crystal & symmetry & functional & energy separation ΔE to the next valence band [eV] \\
\hline
disodium dimolybdate (Na₂Mo₂O₇) & Cmce & r²SCAN & 0.00 \\